First-principles data

GGA-PBEsol gives Zr$_3$Si$_5$C$_8$ [P3m1] an effective mass of electrons of 0.85 m₀. HSE12 predicts that BaSiN2 [I-42d] has an effective mass of electrons of 0.74 m₀. r²SCAN predicts that BaSe$_2$Mo$_2$O$_{11}$ [Cmc2$_1$] (+2.25% biaxial strain parallel to (010), zero out-of-plane strain) has an effective mass of electrons of 2.48 m₀. HSE gives Mg$_2$BeSe$_2$Te [P3m1] an effective mass of electrons of 0.21 m₀. r²SCAN+rVV10 gives Ge$_2$ZnO$_2$Cl$_2$ [C2/m] (remark: doubtful: two programs disagree under rev-vdW-DF2) an effective mass of electrons of 0.63 m₀. r²SCAN predicts that a sheet of Ge2Bi2S5 (on the lattice of Ge2Bi2Se5) has an effective mass of electrons of 0.16 m₀. GGA-PBEsol predicts that HfSc$_2$SrO$_6$ [R$\bar{3}$] (remark: doubtful) has an effective mass of electrons of 1.51 m₀. r²SCAN+rVV10 gives HfSSe [P6$_3$mc] an effective mass of electrons of 0.57 m₀. v2-sregTM predicts that BiCs$_4$AsO$_5$ [Cm] has an effective mass of electrons of 1.28 m₀. SG4 predicts that IrLi$_2$CuH$_6$ [P$\bar{3}$m1] has an effective mass of electrons of 0.53 m₀. GGA-PBEsol predicts that potassium ferrate(VI) (K$_2$FeO$_4$) [Cmcm] (remark: doubtful) has an effective mass of electrons of 5.14 m₀. r²SCAN+rVV10 gives Cs2MnBr4 [I4/mmm] (remark: not the ground state) an effective mass of electrons of 1.15 m₀. HSE gives CdZn4S2Se3 [Imm2] (-2% biaxial strain in the (100) plane) an effective mass of electrons of 0.16 m₀. LDA+U gives NbOBr3 [Aem2] (remark: doubtful) an effective mass of electrons of 2.38 m₀. PBEsol+D3(BJ)-ATM predicts that Bi$_2$LaO$_4$Cl [P4/mmm] has an effective mass of electrons of 0.25 m₀. GGA-PBEsol gives ordered KPt$_2$Se$_{0.5}$S$_{2.5}$ [Cm] (with the lattice vectors of Rb$_2$Pt$_4$SeS$_5$) an effective mass of electrons of 0.45 m₀. r²SCAN+rVV10 predicts that Ti$_2$ZrBa$_3$O$_9$ [Amm2] (at p = 12 GPa) has an effective mass of electrons of 0.63 m₀. LDA gives CdKRbO$_2$ [I4mm] ((001)-plane biaxial strain: -1.5%) an effective mass of electrons of 0.62 m₀. r²SCAN+D3(BJ) predicts that C$_2$H$_6$Cl$_5$SeTa [Cmc2$_1$] (at p = 0.5 GPa) (remark: doubtful) has an effective mass of electrons of 4.42 m₀. r²SCAN predicts that ordered In$_{0.125}$Ga$_{0.375}$Al$_{0.5}$N [P3m1] has an effective mass of electrons of 0.33 m₀. rev-vdW-DF2 predicts that GaCuCl$_4$ [P$\bar{1}$] has an effective mass of electrons of 0.45 m₀. SCAN predicts that CaN$_6$ [Fddd] ((100)-plane biaxial strain: -2.4%) has an effective mass of electrons of 0.82 m₀. HSE predicts that Li3BiO4 [I-42m] has an effective mass of electrons of 0.55 m₀. GGA-PBEsol gives BiLaBa$_2$O$_6$ [R$\bar{3}$] an effective mass of electrons of 0.52 m₀. GGA-PBEsol gives Ba2In2O5 [Ima2] (+1% uniaxial strain along [010]) an effective mass of electrons of 0.25 m₀. GGA-PBEsol gives Pb5S2SeTe2 [I4mm] (+2.4% biaxial strain in the (110) plane, other dimensions held) an effective mass of electrons of 0.97 m₀. GLLB-SC predicts that SiH$_8$ [I$\bar{4}$m2] (at p = 1 GPa) (remark: doubtful) has an effective mass of electrons of 1.15 m₀. GGA-PBEsol predicts that silver(I) carbonate (Ag$_2$CO$_3$) [P2$_1$/m] has an effective mass of electrons of 0.78 m₀. rSCAN gives TiSi$_2$O$_6$ [C2] (uniaxial strain ∥ [010]: +3.6%) (remark: doubtful) an effective mass of electrons of 5.12 m₀. HSE predicts that SiO2 [P6322] (-2.4% uniaxial strain along [0001], other dimensions held) has an effective mass of electrons of 0.58 m₀. As measured, SiO2 (amorphous) has an electron mass of 0.5 m_e (film, tunnelling effective mass, thermally grown thin oxide, Fowler-Nordheim tunnelling). r²SCAN predicts that hexagonal tungstic oxide [P6/mmm] (applied [1$\bar{1}$00]–[0001] shear of +3.38%) has an effective mass of electrons of 0.28 m₀. When unstrained WO3 (P21/c) is measured, the electron mass is 0.9 m_e (298 K, approximate value). rSCAN predicts that wurtzite CdS [P63mc] has an effective mass of electrons of 0.14 m₀. Measurements on CdS (P63mc) find an electron mass of 0.21 m_e (average weighted mass).